DFT results

Task: estimate the Boltzmann equation in r2SCAN+rVV10 result for ZrMo2O8 (space group C2/m, monoclinic).
Answer: share of the lattice thermal conductivity that is tunnelling between modes at 300 K by the Boltzmann equation in r2SCAN 22.00 %, ratio of the lattice thermal conductivity in r2SCAN with dispersion forces at 300 K in the best direction to that in the worst 1.75, lattice thermal conductivity in its worst direction at 300 K by the Boltzmann equation in r2SCAN 1.46 W/(m K), mean width of the phonons, as a share of their frequency, in r2SCAN with dispersion forces at 300 K 5.0 % and mean lattice thermal conductivity at 300 K by the Boltzmann equation in r2SCAN 2.00 W/(m K)

Q: What does r2SCAN+rVV10 give for ordered ScMg0.5Hg0.5 (space group Fm-3m, cubic)?
A: The shear modulus is 38 GPa and the Young's modulus is 96 GPa.

Q: What does HSE06 with spin-orbit coupling where it matters, over all directions give for Ba2YInSe5 (space group Cmc21)?
A: The mean electron mass is 0.26 electron masses.

Q: What does r2SCAN+rVV10 give for RhAs (space group Pnma)?
A: The energy of formation is -0.5 eV per atom.